DFT results

| crystal | symmetry | functional | bulk modulus [GPa] |
|---|---|---|---|
| Al2N3H3 | Cmc21 | r2SCAN | 65 |
| K2BaAu4 | Immm | r2SCAN | 25 |
| BiAl2O3F3 | Pnma | r2SCAN+D4 | 64 |
| GaV5F24 | P-1 | r2SCAN+rVV10 | 26 |